formula & symmetry & system & theory & result \\
\hline
Rh$_8$Pd & I4/mmm, No. 139 & - & DFT-r2SCAN & lattice constant a 8.091 Å; lattice constant c 3.808 Å \\
Sr$_2$TeI$_2$ & P$\bar{3}$m1, No. 164 & chlorine dopant on a tellurium site (Cl$_{Te}$), 1 of 7 replaced & r2SCAN+D3(BJ) & lattice constant a 4.701 Å; lattice constant c 10.84 Å; mean distance from the doped site to its 6 nearest neighbours 3.341 Å; change in volume per atom -1.665 % \\
SrIn$_2$Bi & Pmmn, No. 59 & - & DFT-r2SCAN & lattice constant a 4.782 Å; lattice constant b 6.755 Å; lattice constant c 7.984 Å; density 6.777 g/cm³; mean distance to the nearest neighbour 3.209 Å; shortest distance between two atoms 3.068 Å \\
LiBa$_2$CuP$_2$ & P$\bar{6}$m2, No. 187 & zinc dopant on a lithium site (Zn$_{Li}$), 1 of 4 replaced & DFT-r2SCAN & lattice constant a 4.279 Å; lattice constant c 9.179 Å; mean distance from the doped site to its 3 nearest neighbours 2.409 Å; change in volume per atom -0.431 % \\
YCu$_2$O$_4$ & I4$_1$/a, No. 88 & lutetium dopant on an yttrium site (Lu$_{Y}$), 1 of 4 replaced & DFT-PBEsol & lattice constant a 5.594 Å; lattice constant c 9.509 Å; mean distance from the doped site to its 8 nearest neighbours 2.325 Å; change in volume per atom -0.698 % \\
La$_2$Fe$_2$In & P4/mbm, No. 127 & tin dopant on an indium site (Sn$_{In}$), 1 of 6 replaced & DFT-r2SCAN & lattice constant a 7.427 Å; lattice constant c 4.355 Å; mean distance from the doped site to its 4 nearest neighbours 3.003 Å; change in volume per atom -0.155 % \\
Ti$_2$Ir$_3$Pt$_3$ & Pmmm, No. 47 & - & DFT-r2SCAN & lattice constant a 3.877 Å; lattice constant b 3.925 Å; lattice constant c 7.668 Å \\
Ca$_4$MgAg$_5$ & P4/mmm, No. 123 & strontium dopant on a calcium site (Sr$_{Ca}$) (8-fold site), 1 of 16 replaced & DFT-r2SCAN & lattice constant a 3.622 Å; lattice constant c 18.19 Å; mean distance from the doped site to its 8 nearest neighbours 3.310 Å; change in volume per atom 0.932 % \\
Ga$_8$AsSb$_7$ & P2, No. 3 & - & DFT-r2SCAN & lattice constant a 8.604 Å; lattice constant b 6.065 Å; lattice constant c 9.607 Å \\
B2 ScCo & - & aluminum dopant on a cobalt site (Al$_{Co}$), 1 of 16 replaced & DFT-r2SCAN & lattice constant a 3.167 Å; mean distance from the doped site to its 8 nearest neighbours 2.861 Å; change in volume per atom 3.374 % \\
Mo$_4$S$_2$Se$_5$Te & Pm, No. 6 & - & r2SCAN+D3(BJ) & lattice constant a 5.703 Å; lattice constant b 3.295 Å; lattice constant c 13.08 Å \\
calcium fluoride (CaF$_2$) & Fm$\bar{3}$m, No. 225 & palladium dopant on a calcium site (Pd$_{Ca}$), 1 of 8 replaced & DFT-r2SCAN & lattice constant a 5.438 Å; mean distance from the doped site to its 8 nearest neighbours 2.348 Å; change in volume per atom -0.157 % \\
Hf4ZrS8Te2 & P3m1 & - & r2SCAN+D3(BJ) & lattice constant a 3.693 Å; lattice constant c 30.47 Å \\
Pt4Cu5 & I4/mmm & - & DFT-r2SCAN & lattice constant a 7.924 Å; lattice constant c 3.799 Å; density 15.29 g/cm³; mean distance to the nearest neighbour 2.568 Å; shortest distance between two atoms 2.554 Å \\
Pt$_3$GeBi$_5$ & P31m, No. 157 & - & DFT-r2SCAN & lattice constant a 6.592 Å; lattice constant c 6.082 Å; density 12.35 g/cm³; mean distance to the nearest neighbour 2.665 Å; shortest distance between two atoms 2.502 Å \\
Mo2Si5C7 & R3m & P substituting for Si (site 4 of 5), 5% P & DFT-r2SCAN & lattice constant a 3.090 Å; lattice constant c 55.77 Å; mean distance from the doped site to its 4 nearest neighbours 1.834 Å; change in volume per atom -0.358 % \\
niobium monoxide (NbO) & Pm$\bar{3}$m, No. 221 & manganese dopant on a niobium site (Mn$_{Nb}$), 1 of 12 replaced & DFT-r2SCAN & lattice constant a 4.208 Å; mean distance from the doped site to its 4 nearest neighbours 2.125 Å; change in volume per atom -0.696 % \\
FeCo$_2$ & R3m, No. 160 & iridium dopant on a cobalt site (Ir$_{Co}$) (16-fold site), 1 of 16 replaced & DFT-PBEsol & lattice constant a 4.575 Å; lattice constant c 11.08 Å; mean distance from the doped site to its 16 nearest neighbours 2.716 Å; change in volume per atom 0.944 % \\
Zr$_5$Sb$_3$S & P$\bar{3}$1m, No. 162 & - & DFT-r2SCAN & lattice constant a 8.459 Å; lattice constant c 6.091 Å \\
CdZn$_6$Te$_7$ & R3m, No. 160 & - & DFT-PBEsol & lattice constant a 4.327 Å; lattice constant c 74.47 Å \\
BaAu2InBi & I-4m2 & Cd substituting for In, 1 in 5 & DFT-r2SCAN & lattice constant a 4.749 Å; lattice constant c 12.24 Å; mean distance from the doped site to its 4 nearest neighbours 2.972 Å; change in volume per atom -0.216 % \\
Pd$_3$In$_2$S$_2$ & R$\bar{3}$m, No. 166 & - & DFT-r2SCAN & lattice constant a 5.797 Å; lattice constant c 13.66 Å \\
Sc$_4$C$_3$ & I$\bar{4}$3d, No. 220 & niobium dopant on a scandium site (Nb$_{Sc}$), 1 of 16 replaced & DFT-r2SCAN & lattice constant a 7.193 Å; mean distance from the doped site to its 3 nearest neighbours 2.153 Å; change in volume per atom -1.081 % \\
Ta$_2$Nb$_4$VN$_7$ & P$\bar{6}$m2, No. 187 & sulfur dopant on a nitrogen site (S$_{N}$) (site 4 of 4), S doping level: 14.3% & DFT-r2SCAN & lattice constant a 2.967 Å; lattice constant c 20.44 Å; mean distance from the doped site to its 6 nearest neighbours 2.399 Å; change in volume per atom 5.660 % \\